DFT results

We ran B3LYP-D4/C-PCM on the first transition structure for hydrolytic Si–N bond scission aided by H$_3$PO$_4$ in Si(OH)$_3$-NHSiH$_3$ (a molecular model of silicon nitride) in aqueous medium (3 further explicit waters, etchant at 1 mol/L, associative path; at this point: Si-O forms) and found that its Si–N(leaving group) distance is 1.876 angstrom, its imaginary-mode frequency ν$_i$ (magnitude) is 145 cm-1, its incipient Si–O bond length is 2.309 angstrom and its attack angle relative to the bond to the leaving group is 176 degrees. When the third transition state in the aqueous cleavage of the Si-N bond of SiH2(NH2)-NHSiH3 (a cluster model of hydrogen-rich nitride or polysilazane) by F⁻ (3 further explicit waters, etchant at 1 mol/L, associative path; at this point: Si-O forms) is calculated with B3LYP-D4/C-PCM, the Si–N(leaving group) distance is 1.784 angstrom, the imaginary-mode frequency ν$_i$ (magnitude) is 166 cm-1, the incipient Si–O bond length is 2.434 angstrom and the attack angle relative to the bond to the leaving group is 178 degrees. We ran B3LYP-D4/C-PCM on the first intermediate in the aqueous cleavage of the Si-N bond of Si(NHSiH3)2F-NHSiH3 (a cluster model of silicon nitride) by H2O2 (keeping its O-O bond) (3 further explicit waters, etchant at 1 mol/L, associative path; at this point: adduct) and found that its Si–N(leaving group) distance is 1.786 angstrom, its d(Si–O) of the new bond is 1.832 angstrom and its ∠(new ligand–central atom–leaving group) is 92 degrees. When the first intermediate in the aqueous cleavage of the Si-N bond of Si(NHSiH3)F2-NHSiH3 (a cluster model of silicon nitride) by water (3 further explicit waters, in pure water, associative path; at this point: adduct) is calculated with B3LYP-D4/C-PCM, the Si–N(leaving group) distance is 1.739 angstrom, the d(Si–O) of the new bond is 1.904 angstrom and the ∠(new ligand–central atom–leaving group) is 91 degrees. When the fifth intermediate in the aqueous cleavage of the Si-N bond of Si(NH2)3-NHSiH3 (a cluster model of silicon nitride) by water (helped by H3PO4) (3 further explicit waters, etchant at 1 mol/L, associative path; at this point: adduct) is calculated with B3LYP-D4/C-PCM, the Si–N(leaving group) distance is 1.994 angstrom, the d(Si–O) of the new bond is 1.677 angstrom and the ∠(new ligand–central atom–leaving group) is 91 degrees. When the sixth transition state in the aqueous cleavage of the Si-N bond of Si(NH2)3-NHSiH3 (a cluster model of silicon nitride) by HF with H3PO4 (3 further explicit waters, etchant at 1 mol/L, its parts already together, associative path; at this point: Si-N breaks) is calculated with B3LYP-D4/C-PCM, the Si–N(leaving group) distance is 3.277 angstrom and the imaginary-mode frequency ν$_i$ (magnitude) is 72 cm-1. We ran ωB97X-D3(BJ) on the transition state of the gas-phase reaction Si(CH3)2(N(CH3)2)2 + Si(OH)(OSiH3)3 → Si(OH)(CH3)2(N(CH3)2) + Si(OSiH3)3(N(CH3)2) (singlet path; second reactant: a molecular model of a lone silanol; surface modeled: silica) and found that its length of the breaking Si–N bond is 2.02 angstrom, its MBO(Si–N) for the breaking bond is 0.62, its length of the breaking Si–O bond is 1.84 angstrom, its MBO(Si–O) for the breaking bond is 0.70, its d(Si–O) of the forming bond is 1.90 angstrom and its Mayer bond order of the forming Si-O bond is 0.60. We ran B3LYP-D4/C-PCM on the third activated complex formed as water breaks the Si–N bond of Si(NHSiH$_3$)(NH$_2$)$_2$-NH$_2$ (a cluster mimicking silicon nitride) with the help of H$_3$PO$_4$ in an aqueous medium (3 further explicit waters, etchant at 1 mol/L, associative path; at this point: Si-N breaks) and found that its Si–N(leaving group) distance is 3.154 angstrom and its imaginary-mode frequency ν$_i$ (magnitude) is 57 cm-1.